Co3Al2B2 (Cmmm) / r²SCAN / D_calc 6.20 g/cm3 / E_compound − E_competing phases 46 meV per atom / cohesive energy 5.16 eV/atom / electronic DOS g(EF) 0.29 per eV per atom
Rh3Te8 (No. 148) / r²SCAN / shear modulus 47 GPa / Young's modulus E 113 GPa